According to r²SCAN+rVV10, a single Ir adatom on monolayer WS2 under 3% of biaxial tension has a closest S separation at the energetically most favourable adsorption site of 2.24 angstrom, a h_ad at the global-minimum site (zero at the clean surface's outermost atom) of 1.10 angstrom, a Bader charge at the preferred adsorption site of 0.15 e and an unsigned Hirshfeld spin moment of the adatom in its ground-state adsorption site of 0.64 μB.